Computed values

Q: What does DFT-PBE give for a nanosheet of VHfSe₂Te₂ (+2% uniaxial strain along the shortest lattice vector)?
A: The lattice parameter a is 3.771 angstrom, the b is 6.345 angstrom, the ⟨dNN⟩ is 2.641 angstrom, the geometric thickness (center to center of the outermost atoms) is 3.395 angstrom, the shortest Hf–neighbor distance in the first coordination shell is 2.610 angstrom and the distance from Hf to its farthest first-shell neighbor is 2.918 angstrom.

Task: estimate the DFT-PBE result for V4Co11Si5 in R-3m.
Answer: maximum site-projected spin moment 1.390 μ_B